Computed values

compound & space group & case & theory & remark & net moment [μB per atom] \\
\hline
hexagonal GaRhPu & P-62m, No. 189 & - & BLYP+SOC & not the ground state & 1.50 \\
tetragonal Fe2TiSc & P4/mmm, No. 123 & - & DFT-LDA & - & 0.09 \\
orthorhombic IrUSi2 & Immm, No. 71 & - & r2SCAN meta-GGA & - & 0.52 \\
CrPt5 & P4/mmm & +0.5% biaxial strain in the (001) plane & DFT (PBEsol) & - & 0.09 \\